Calculated properties

r2SCAN+rVV10 predicts that Hf(OiPr)4 adsorbed on bare Co(0001) (molecular adsorption, coverage 0.68 nm⁻²) has a slab deformation energy of 0.55 eV, a deformation energy of the adsorbate of 1.94 eV, an interaction energy of the deformed adsorbate and surface of -5.05 eV and a non-local van der Waals contribution to the adsorption energy of -1.41 eV.